DFT results

r2SCAN+rVV10 gives initially bare tetragonal SrTiO3(001), TiO2-ended, after replacing 9.9 O per nm² by S (simulation cell with a 1.21 nm² cross-section parallel to the surface) (remark: a rebuilt layer, which a real surface needn't reach; from a provisional projection) an average ICOHP of uncleaved strontium–oxygen back bonds before the surface is modified (raised surface Sr with 4 added S attached) of -0.66 eV and a bond-averaged ICOHP after modification between a lifted surface Sr bound to 4 added S and the O neighbours to which it is still back-bonded of -0.78 eV.
r2SCAN+rVV10 predicts that initially clean monoclinic WO$_{3}$(001) with 5.5 O per nm² each replaced by 2 Br (simulation cell with a 1.08 nm² cross-section parallel to the surface) (remark: a rebuilt layer, which a real surface needn't reach; from a provisional projection) has a mean ICOHP of the intact W–O back bonds before modification, for surface W bonded to 1 Br of the added atoms of -6.66 eV and an ICOHP_avg,after of retained W–O back bonds for surface W coordinated by 1 added Br of -7.17 eV.
r2SCAN+rVV10 predicts that F-substituted α-Al$_{2}$O$_{3}$(1-102) (initially bare, 8.2 O replaced per nm², 2 F per replaced O) (simulation cell with a 1.22 nm² cross-section parallel to the surface) (remark: a rebuilt layer, which a real surface needn't reach; from a provisional projection) has a mean ICOHP of the intact Al–O back bonds before modification, for surface Al bonded to 2 F of the added atoms of -4.79 eV and an ICOHP_avg,after of retained Al–O back bonds for surface Al coordinated by 2 added F of -4.72 eV.
r2SCAN+rVV10 gives initially bare rutile SnO2(110), after replacing 0.8 O per nm² by S (1.29 nm² cell) (remark: from a provisional projection; sensitive to the slab's thickness) a mean ICOHP of the intact Sn–O back bonds before modification, for surface Sn bonded to 1 S of the added atoms of -4.31 eV and an ICOHP_avg,after of retained Sn–O back bonds for surface Sn coordinated by 1 added S of -4.28 eV.
r2SCAN+rVV10 gives initially clean amorphous InGaZnO$_{4}$ with 7.7 O atoms per nm² replaced by S (simulation cell with a 1.16 nm² cross-section parallel to the surface) (remark: a rebuilt layer, which a real surface needn't reach; from a provisional projection; one patch of a glass that a learned potential made; the slab may be too thin) a mean ICOHP of the intact In–O back bonds before modification, for surface In bonded to 1 S of the added atoms of -3.77 eV and an ICOHP_avg,after of retained In–O back bonds for surface In coordinated by 1 added S of -3.78 eV.